Computed values

formula	space group	method	result
Ba3S2Se	#15	r2SCAN+rVV10	hole effective mass at 5° from the normal to the bc plane 0.92 m₀; b-axis hole effective mass 0.95 m₀; effective hole mass along a direction tilted 5° from the c axis 0.98 m₀
Nb2RuPdSn2	I-42d	DFT-r2SCAN	ab-plane hole mass 1.1 m₀; hole effective mass along c 4.6 m₀
Te3Br	P-1	r2SCAN+rVV10	hole effective mass at 11° from the a axis 0.19 m₀; effective hole mass at 19 degrees from the direction perpendicular to the a–c plane 0.50 m₀; mh at 6° to the (001) plane normal 1.3 m₀
Zn2CrTa2O8	P-1	r2SCAN+U	effective hole mass at 26 degrees from the direction perpendicular to the a–c plane 30 m₀
Cs3NbOS3	#160	r2SCAN+rVV10	ab-plane hole mass 1.7 m₀; hole effective mass along c 4.2 m₀
C10H16Br4Se	#15	r2SCAN+rVV10	hole effective mass at 13° from the normal to the bc plane 2.6 m₀; b-axis hole effective mass 6.2 m₀; effective hole mass along a direction tilted 13° from the c axis 11 m₀
Pt2Sb2ScY	#6	DFT-r2SCAN	hole effective mass at 10° from the a axis 0.29 m₀; mh at 10° to the (001) plane normal 0.31 m₀; b-axis hole effective mass 0.32 m₀
CuO6RuTa	#102	DFT-r2SCAN	ab-plane hole mass 1.5 m₀; hole effective mass along c 1.5 m₀
Li(NH3)B3H8	Cc	r2SCAN+rVV10	b-axis hole effective mass 5.0 m₀; hole effective mass at 4° from [101] 5.3 m₀; [10−1] hole mass 11 m₀
Al2NiS4	#74	DFT-r2SCAN	b-axis hole effective mass 0.31 m₀; hole effective mass along c 1.2 m₀; mh* (∥ a) 13 m₀
Rb2NpPuBr8	P-1	r2SCAN+rVV10	hole effective mass at 14° from [011] 38 m₀
CdCs2S4Zn2	#12	r2SCAN+rVV10	b-axis hole effective mass 0.40 m₀; mh at 4° to the (001) plane normal 7.4 m₀; hole effective mass at 4° from the a axis 39 m₀